Simulation summary

gas-phase reaction Ru(chd)(CO)3 → Ru(chd)(CO)2 + CO, chd: 1,3-cyclohexadiene by ωB97M-V//PBE0-D3(BJ) (remark: this method missed its lab check) => Δ_rH(298 K) 158.8 kJ/mol
gas-phase reaction Si(CH3)3(OCH3) + B(OH)(OSiH3)2 → Si(CH3)3(OB(OSiH3)2) + CH3OH, second reactant: a molecular model of boron's hydroxyl; surface modeled: silica by PBE0-D3(BJ)//ωB97X-D3(BJ) (remark: not checked against measurements) => Δ_rH(298 K) -10.5 kJ/mol
abstraction RuF5(g) + SiCl3(g) → RuF4(g) + SiCl3F(g) by PBE0-D3(BJ)//ωB97X-D3(BJ) (remark: the same calculation in ωB97M-V missed its lab check on transition metals' reaction enthalpies) => Δ_rH(298 K) -372.9 kJ/mol
gas-phase reaction Y(iBu)3 → YH(iBu)2 + Me2C=CH2 by r2SCAN-D4//PBE0-D3(BJ) (remark: not checked against measurements) => ΔH_rxn at 298 K 101.8 kJ/mol
the gas-phase reaction SiMe(NMe2)3 + HF → SiMeF(NMe2)2 + HNMe2 by r2SCAN-D4//PBE0-D3(BJ) (remark: not checked against measurements) => ΔH_rxn at 298 K -99.5 kJ/mol
vapor-phase abstraction reaction of WOF4 with hydrogen atoms producing WOF3 and HF by PW6B95-D3(BJ)//ωB97X-D3(BJ) (remark: the same calculation in ωB97M-V missed its lab check on transition metals' reaction enthalpies; strong spin-orbit coupling is left out) => Δ_rH(298 K) -27.0 kJ/mol
homogeneous gas-phase protolytic reaction between TiCl4 and HCOOH producing Ti(HCOO)Cl3 and HCl by ωB97M-V//ωB97X-D3(BJ) (remark: this method missed its lab check on transition metals' reaction enthalpies) => Δ_rH(298 K) 17.6 kJ/mol, reaction Gibbs energy Δ_rG at 100 °C and 1 bar 21.2 kJ/mol, reaction Gibbs energy Δ_rG at 200 °C and 1 bar 22.3 kJ/mol, reaction Gibbs energy Δ_rG at 300 °C and 1 bar 23.2 kJ/mol, reaction Gibbs energy Δ_rG at 400 °C and 1 bar 24.1 kJ/mol
gas-phase reaction AlH2(EtCp) → AlH2 + EtCp by CCSD(T)//PBE0-D3(BJ) (remark: not checked against measurements) => Δ_rH(298 K) 333.0 kJ/mol
the gas-phase reaction SnH3(NCO) → SnH2 + HNCO by ωB97M-V//PBE0-D3(BJ) (remark: not checked against measurements) => ΔH_rxn at 298 K 119.9 kJ/mol, ΔG_r at 298 K and 1 bar 79 kJ/mol, ΔG_r at 500 K and 1 bar 50 kJ/mol, ΔG_r at 700 K and 1 bar 21 kJ/mol
homogeneous gas-phase protolytic reaction between B(CH3)3 and HCl producing BCl(CH3)2 and CH4 by ωB97M-V//ωB97X-D3(BJ) => Δ_rH(298 K) -97.1 kJ/mol, reaction Gibbs energy Δ_rG at 100 °C and 1 bar -97.9 kJ/mol, reaction Gibbs energy Δ_rG at 200 °C and 1 bar -98.3 kJ/mol, reaction Gibbs energy Δ_rG at 300 °C and 1 bar -98.7 kJ/mol, reaction Gibbs energy Δ_rG at 400 °C and 1 bar -98.9 kJ/mol
gas-phase reaction Hf(MeCp)2Me(OMe) + NH3 → Hf(MeCp)Me(NH2)(OMe) + MeCpH by CCSD(T)//PBE0-D3(BJ) (remark: not checked against measurements) => ΔH_rxn at 298 K 69.6 kJ/mol
gas-phase reaction Si(CH3)3(OCH(CH2N(CH3)2)(CH3)) → CH3CHCHN(CH3)CH3 + Si(CH3)3(OH) by ωB97M(2)//PBE0-D3(BJ) (remark: not checked against measurements) => Δ_rH(298 K) 40.8 kJ/mol
gas-phase reaction Al(CH3CH(CH2)CH3)2(MeCp) → AlH(CH3CH(CH2)CH3)(MeCp) + CH3C(CH2)CH3 by RPBE//PBE0-D3(BJ) (remark: the same calculation in ωB97M-V missed its lab check) => Δ_rH(298 K) 47.9 kJ/mol
addition reaction MoO2Br2 + HI → MoO(OH)Br2I in the gas phase by PBE0-D3(BJ)//ωB97X-D3(BJ) (remark: not checked against measurements) => Δ_rH(298 K) -4.9 kJ/mol
gas-phase reaction GaH2(NHMe) → GaH3 + HN=CH2 by ωB97M(2)//PBE0-D3(BJ) (remark: not checked against measurements) => ΔH_rxn at 298 K 161.9 kJ/mol
gas-phase reaction Ti(OMe)3(OiPr) → TiH(OMe)3 + Me2CO by ωB97M-V//PBE0-D3(BJ) (remark: not checked against measurements) => ΔH_rxn at 298 K 190.6 kJ/mol, ΔG_r at 298 K and 1 bar 140 kJ/mol, ΔG_r at 500 K and 1 bar 103 kJ/mol, ΔG_r at 700 K and 1 bar 67 kJ/mol
gas-phase protolysis Ir(EtCp)(cod) + HI → Ir(cod)I + EtCpH, EtCpH: 1-ethylcyclopentadiene, cod: 1,5-cyclooctadiene by PW6B95-D3(BJ)//ωB97X-D3(BJ) (remark: the same calculation in ωB97M-V missed its lab check on transition metals' reaction enthalpies) => Δ_rH(298 K) 79.3 kJ/mol
gas-phase reaction SnMe3(iPr) → SnHMe3 + propene by PBE0-D3(BJ) (remark: not checked against measurements) => ΔH_rxn at 298 K 102.3 kJ/mol, reaction entropy at 298 K and 1 bar 160 J/(mol K)
gas-phase reaction Hf(CH3O)3Cp + Si(OH)(NH2)3 → Hf(OSi(NH2)3)(CH3O)2Cp + CH3OH, second reactant: a molecular model of a silanol on nitride; surface modeled: silicon nitride by PW6B95-D3(BJ)//ωB97X-D3(BJ) (remark: not checked against measurements) => Δ_rH(298 K) -22.2 kJ/mol
the gas-phase reaction Nb(N(CH3)2)5 → Nb(N(CH3)2)4 + N(CH3)2 by r2SCAN+rVV10//PBE0-D3(BJ) (remark: not checked against measurements) => Δ_rH(298 K) 218.1 kJ/mol
gas-phase reaction HfCpCl3 + cyclo[NHSiH2NHSiH2] → Hf(cyclo[NSiH2NHSiH2])CpCl2 + HCl, second reactant: a molecular model of a silazane ring of two Si; surface modeled: silicon nitride by PBE0-D3(BJ)//ωB97X-D3(BJ) (remark: not checked against measurements; a structure keeps a stray imaginary mode) => Δ_rH(298 K) 56.0 kJ/mol
addition reaction WO2Cl2 + Si2H6 → W(SiH3O)2Cl2 in the gas phase by CCSD(T)//ωB97X-D3(BJ) (remark: not checked against measurements; strong spin-orbit coupling is left out) => Δ_rH(298 K) -45.9 kJ/mol
the gas-phase silylation Si(CH3)3(N(CH3)2) + SiH4 → CH3Si(CH3)2SiH3 + HN(CH3)2 by ωB97M-V//ωB97X-D3(BJ) (remark: not checked against measurements) => Δ_rH(298 K) 69.8 kJ/mol, reaction Gibbs energy Δ_rG at 100 °C and 1 bar 59.7 kJ/mol, reaction Gibbs energy Δ_rG at 200 °C and 1 bar 56.8 kJ/mol, reaction Gibbs energy Δ_rG at 300 °C and 1 bar 53.8 kJ/mol, reaction Gibbs energy Δ_rG at 400 °C and 1 bar 50.8 kJ/mol
gas-phase reaction Co2(CO)8 → Co2(CO)7 + CO by r2SCAN-D4//PBE0-D3(BJ) (remark: not checked against measurements; a ground state's spin is unsure) => Δ_rH(298 K) 123.0 kJ/mol